Computed values

compound  space group  case  functional  remark  result
antifluorite dicalcium germanide  -  As_Ge  HSE  -  (+/0) charge transition level above the VBM 1.01 eV; (+/0) charge transition level below the CBM 0.02 eV
AgIn₃P₂Se₂  P4̄m2  C_P  DD-RSH-CAM  -  (0/-) charge transition level above the VBM 0.07 eV; (0/-) charge transition level below the CBM 1.09 eV
Cd₂GeSiP₄  I4̄  V_P  r2SCAN with HSE06 band edges  -  (+/0) charge transition level above the VBM 0.81 eV; (+/0) charge transition level below the CBM 1.27 eV; (0/-) charge transition level above the VBM 0.87 eV; (0/-) charge transition level below the CBM 1.22 eV; (-/2-) charge transition level above the VBM 1.90 eV; (-/2-) charge transition level below the CBM 0.18 eV
Ag₇PS₆  P2₁3  F_S, 12b (0.11, 0.62, 0.12)  HSE  -  (+/-) charge transition level above the VBM 1.52 eV; (+/-) charge transition level below the CBM 0.45 eV
HfO2  Pca21  Mg on Hf's site next to Zr on Hf's site  r²SCAN  the host may rearrange around Mg_Hf–Zr_Hf(+1)  (+/0) charge transition level above the VBM 0.04 eV
CaCo2O4  Pnma  Cl on O's site, site 4c at 0.3 0.25 0.85  r2SCAN with HSE06 band edges  further charges may be stable  (+/0) charge transition level above the VBM 2.42 eV; (+/0) charge transition level below the CBM 1.13 eV
BaTe₄O₉  C2/c  C_O, 8f site, fractional coordinates 0.01, 0.5, 0.06  r2SCAN with HSE06 band edges  further charges may be stable  (4+/2+) charge transition level above the VBM 1.61 eV; (4+/2+) charge transition level below the CBM 2.68 eV; (2+/0) charge transition level above the VBM 1.84 eV; (2+/0) charge transition level below the CBM 2.46 eV; (0/2-) charge transition level above the VBM 2.42 eV; (0/2-) charge transition level below the CBM 1.88 eV
CaF2  Fm-3m  La on Ca's site next to Y on Ca's site  r²SCAN  the host may rearrange around La_Ca–Y_Ca(0)  (+/0) charge transition level above the VBM 6.87 eV
yttrium(III) selenide (Y₂Se₃)  Fddd  V_Se, Wyck. 16e, frac. coords [0.37, 0.12, 0.12]  r2SCAN+rVV10 with HSE06 band edges  further charges may be stable  (2+/+) charge transition level above the VBM 1.37 eV; (2+/+) charge transition level below the CBM 0.71 eV
barium orthotitanate (Ba₂TiO₄)  P2₁/c  V_Ba, Wyck. 4e, frac. coords [0.31, 0.16, 0.07]  r2SCAN with HSE06 band edges  further charges may be stable  (-/2-) charge transition level above the VBM 1.39 eV; (-/2-) charge transition level below the CBM 4.34 eV
BaYCuTe₂Se  Cmcm  La_Ba  HSE  -  (+/0) charge transition level above the VBM 1.24 eV; (+/0) charge transition level below the CBM 0.03 eV
ordered Mg₀.₂₅Hg₀.₇₅Se  P4̄3m  Hg_Se  HSE  -  (2+/+) charge transition level above the VBM 0.75 eV; (2+/+) charge transition level below the CBM 0.01 eV; (+/0) charge transition level above the VBM 0.77 eV; (+/0) charge transition level below the CBM 0.00 eV
PbUO₂(SeO₃)₂  Pmc2₁  Tl_Pb, 2b (0.5, 0.44, 0.2)  r2SCAN with HSE06 band edges  further charges may be stable  (+/-) charge transition level above the VBM 1.39 eV; (+/-) charge transition level below the CBM 2.16 eV
CdSnSbP  Cc  Hᵢ  r2SCAN+rVV10 with HSE06 band edges  -  (+/0) charge transition level above the VBM 0.58 eV; (+/0) charge transition level below the CBM 0.01 eV
indium monotelluride (InTe)  R3̄m  V_Te  HSE  -  (0/-) charge transition level above the VBM 0.63 eV; (0/-) charge transition level below the CBM 0.33 eV; (-/2-) charge transition level above the VBM 0.70 eV; (-/2-) charge transition level below the CBM 0.26 eV
Zn₃BeSe₄  I4̄2m  Dy_Zn, 2a site at (0, 0, 0)  HSE  further charges may be stable; 4f levels left out  (+/-) charge transition level above the VBM 2.87 eV; (+/-) charge transition level below the CBM 0.10 eV
CuHg₂AlS₄  I4̄  Si_Al  r2SCAN with HSE06 band edges  -  (+/0) charge transition level above the VBM 1.33 eV; (+/0) charge transition level below the CBM 0.01 eV
CsMgH₃  R3̄m  Ba_Cs, on the 6c site with fractional coordinates (0, 0, 0.21)  HSE  further charges may be stable  (+/0) charge transition level above the VBM 3.59 eV; (+/0) charge transition level below the CBM 0.09 eV
BaGeOF₄  Pbcm  V_O  HSE  further charges may be stable  (2+/0) charge transition level above the VBM 2.85 eV; (2+/0) charge transition level below the CBM 3.43 eV; (0/2-) charge transition level above the VBM 4.67 eV; (0/2-) charge transition level below the CBM 1.61 eV
BaZnSnS₄  Fdd2  N_S, 16b (0.03, 0.38, 0.63)  HSE  -  (2+/0) charge transition level above the VBM 0.73 eV; (2+/0) charge transition level below the CBM 2.69 eV; (0/-) charge transition level above the VBM 1.19 eV; (0/-) charge transition level below the CBM 2.22 eV
Ca2TiO4  Pnma  V on Ti's site  r2SCAN with HSE06 band edges  -  (+/0) charge transition level above the VBM 3.75 eV; (+/0) charge transition level below the CBM 2.08 eV; (0/-) charge transition level above the VBM 4.83 eV; (0/-) charge transition level below the CBM 1.00 eV
CuAlGeS₄  I4̄  Ga_Ge  HSE  further charges may be stable  (0/-) charge transition level above the VBM 0.52 eV; (0/-) charge transition level below the CBM 2.45 eV
AgCuIn2S4  I-42m  Mg on In's site  r2SCAN with HSE06 band edges  -  (0/-) charge transition level above the VBM 0.08 eV; (0/-) charge transition level below the CBM 1.00 eV
Zr₃O₃N₂  Cm  Hᵢ  HSE  -  (+/-) charge transition level above the VBM 2.95 eV; (+/-) charge transition level below the CBM 0.93 eV